Calculated properties

Q: What does r2SCAN ΔSCF on r2SCAN+rVV10 geometries give for a surface Rh atom (bonded to H and 9 Rh; 0.1 Å above the adsorbate-free surface's top heavy atom) beside intact adsorbed SiMe4 on Rh(111) (clean surface) (coverage 1.01 per nm²) (remark: its lab check passed, but had no case like this)?
A: The EB(Rh 3d5/2) (EF = 0, calibrated to one experimental line) is 306.85 eV, the Rh 3d5/2 chemical shift referenced to the substrate's own Rh 3d5/2 line is -0.37 eV, the Rh 3d5/2 core-level shift excluding final-state screening, relative to the same line of the substrate is -0.43 eV and the final-state contribution to the Rh 3d5/2 core-level shift relative to the substrate peak is 0.06 eV.